Simulation summary

HSE06+D3(BJ) predicts that SiI₃F [#62] (at p = 4.5 GPa) has a theoretical bandgap of 3.65 eV.
r2SCAN gives lanthanum zirconium oxide [#227] (at p = 6 GPa) a theoretical bandgap of 4.54 eV.
PBEsol gives copper thiogallate [#216] a theoretical bandgap of 0.00 eV. In the lab, CuGaS2 (chalcopyrite, I-42d) shows a band gap of 2.43 eV (300 K).
WC predicts that InAuAs₂ [#12] (+0.8% (001) biaxial strain) has a theoretical bandgap of 0.00 eV.